DFT results

The (113) surface of Ca2NiSi3 (space group Fddd) (no spin) was studied in r²SCAN, where its electron work function equals 3.35 eV.